Simulation summary

crystal; case; functional; remark; tr(ε^S)/3 (static, relative); film k value (static, out-of-plane, fixed strain); direction-averaged optical permittivity; static dielectric tensor component ε11 at fixed strain, with 1 along the long axis a; ε22^S (static); clamped static relative permittivity along the polar axis c
Hf0.5Zr0.5O2 (polar orthorhombic Pca2₁) doped with Y on 12.5% of the cation sublattice and charge-balanced by vacancies on 3.12% of O sites; (001) growth plane, +2% biaxial strain, disorder represented by a single quasi-random Hf14Zr14Y4O62 supercell; r²SCAN+rVV10; not checked against measurements; 25.5; 28.2; 4.71; 21.2; 27.2; 28.2